Simulation summary

r²SCAN gives P migration by the interstitial mechanism in MgO (space group Fm-3m) (path: the lowest for long-range travel, charge +3) (remark: not checked against measurements) a barrier height for migration of 1.89 eV.
LAK on r2SCAN geometries gives an O atom (bonded to 3 In and 1 Zn; 3.45 Å from the defect) at interstitial H (charge -1; as a hydroxyl; nearest metals Ga at 2.6 Å, In at 2.7 Å, In at 2.7 Å, In at 2.9 Å and Zn at 3.0 Å) in InGaZnO4 (amorphous, low density, 5.24 g/cm³) (remark: such values missed their lab check; a learned potential made the glass; metals trap two of the electrons, and in HSE06 such forms are almost never as stable as charge +1; includes a lasting rearrangement of the glass) an oxygen-17 quadrupolar coupling C_Q of -2.89 MHz.
r2SCAN+rVV10 predicts that the band of the bend of SiH bonded to three C (8 modes per cell) at the reacting site before the step Si-H* + SiMe3(NMe2) → Si-SiMe3* + HNMe2 on 4H-SiC(0001), with one H on each top Si atom (1.0 nm² cell) has a lowest harmonic frequency in the band of 776 cm^-1 and a harmonic vibrational frequency of the band's highest mode of 808 cm^-1.
rev-vdW-DF2 predicts that an adlayer of iPr-amd on Ni(111) (1.32 nm² cell, iPr-amd: N,N'-diisopropylacetamidinate) has a work function Φ at 0.8 nm⁻² of 4.08 eV, a Bader net charge per adsorbed species (mean) at 0.8/nm² of -0.36 e, a work function Φ at 1.5 nm⁻² of 3.69 eV, a Bader net charge per adsorbed species (mean) at 1.5/nm² of -0.42 e, a work function Φ at 2.3 nm⁻² of 3.36 eV and a Bader net charge per adsorbed species (mean) at 2.3/nm² of -0.52 e.